FeTaTe2 (Cm); r2SCAN+rVV10; electron effective mass me* along the b direction 0.66 m_0; electron mass 5° off the c-axis 1.4 m_0; effective mass of conduction electrons along a direction inclined 5° to the reciprocal lattice vector a* 2.6 m_0
RbK2AsCl6 (R3); r2SCAN+rVV10; electron mass m* in the basal (ab) plane 2.4 m_0; electron effective mass along c 1.8 m_0
Y3NS3 (Pnma); r2SCAN; electron effective mass me* along the b direction 0.28 m_0; electron effective mass along c 0.96 m_0; electron effective mass along [100] 1.3 m_0
arsenopyrite iron arsenic sulfide; r2SCAN; effective electron mass at 21° to the ab-plane normal 2.3 m_0; electron effective mass in a direction tilted 21 degrees from the a axis 3.1 m_0; electron effective mass me* along the b direction 4.0 m_0
LiAcAsH (P4/nmm); r2SCAN; electron mass m* in the basal (ab) plane 0.23 m_0; electron effective mass along c 12 m_0
ordered Ba0.5Ca0.5Se (No. 160); r2SCAN+rVV10; electron mass m* in the basal (ab) plane 0.56 m_0; electron effective mass along c 0.68 m_0
weberite-type Na2Te2O7; r2SCAN; electron effective mass me* along the b direction 0.40 m_0; electron effective mass along [100] 0.48 m_0; electron effective mass along c 0.50 m_0
Bi2V3P6O24 (No. 1); r2SCAN+U; effective electron mass at 6° to the ab-plane normal 10 m_0; electron effective mass at 14° from the normal to the ac plane 40 m_0
Ca8Sb4H2O (No. 139); r2SCAN; electron mass m* in the basal (ab) plane 0.74 m_0; electron effective mass along c 1.3 m_0
C12H9I2N3Pb (No. 9); r2SCAN+rVV10; electron mass 3° off the c-axis 1.2 m_0; effective mass of conduction electrons along a direction inclined 3° to the reciprocal lattice vector a* 7.7 m_0
AlAg4Y3S8 (No. 12); r2SCAN+rVV10; electron effective mass me* along the b direction 0.30 m_0; electron effective mass in a direction tilted 7 degrees from the a axis 0.32 m_0; effective electron mass at 7° to the ab-plane normal 5.2 m_0
ordered NaGaTe1.5S0.5 (No. 5); r2SCAN+rVV10; electron mass 20° off the c-axis 0.24 m_0; electron effective mass me* along the b direction 0.29 m_0; effective mass of conduction electrons along a direction inclined 20° to the reciprocal lattice vector a* 0.30 m_0
USm2N4 (No. 55); r2SCAN; electron effective mass along c 2.0 m_0; electron effective mass along [100] 2.1 m_0; electron effective mass me* along the b direction 7.4 m_0
C20H16N14Ni (P-1); r2SCAN+rVV10; electron effective mass at 23° from [110] 6.1 m_0; electron effective mass at 15° from [1−11] 20 m_0; electron effective mass at 6° from [1−1−1] 21 m_0
BiEr2Li3S6 (No. 12); r2SCAN; electron effective mass at 4° from [101] 0.51 m_0; electron effective mass me* along the b direction 0.60 m_0; electron effective mass at 2° from [10−1] 0.82 m_0
C24H34O6 (No. 5); r2SCAN+rVV10; electron effective mass me* along the b direction 2.2 m_0; effective electron mass at 12° to the ab-plane normal 17 m_0